DFT results

When ordered ZnSe0.8Te0.2 (#160) is calculated with Stillinger-Weber (force field) (remark: without LO-TO splitting), the ω_max(Γ) is 329 1/cm.

When GaPdBa (#187) is calculated with r2SCAN, the electron-phonon resistivity at 300 K is 45.2 μΩ-cm.